Q: What does r2SCAN meta-GGA give for PtCd<sub>2</sub>Ga in No. 194?
A: The imaginary dielectric function ε<sub>2</sub> (interband only) at 0.5 eV is 16, the imaginary dielectric function ε<sub>2</sub> (interband only) at 0.75 eV is 18, the imaginary dielectric function ε<sub>2</sub> (interband only) at 1 eV is 8.8, the imaginary dielectric function ε<sub>2</sub> (interband only) at 1.25 eV is 5.9, the imaginary dielectric function ε<sub>2</sub> (interband only) at 1.5 eV is 12 and the imaginary dielectric function ε<sub>2</sub> (interband only) at 2 eV is 24.

Task: estimate the r2SCAN meta-GGA result for Ba<sub>3</sub>Bi<sub>2</sub>MgO<sub>9</sub> in No. 164.
Answer: imaginary dielectric function ε<sub>2</sub> (interband only) at 0.5 eV 0.82, imaginary dielectric function ε<sub>2</sub> (interband only) at 0.75 eV 1.3, imaginary dielectric function ε<sub>2</sub> (interband only) at 1 eV 1.6, imaginary dielectric function ε<sub>2</sub> (interband only) at 1.25 eV 1.6, imaginary dielectric function ε<sub>2</sub> (interband only) at 1.5 eV 1.7 and imaginary dielectric function ε<sub>2</sub> (interband only) at 2 eV 1.8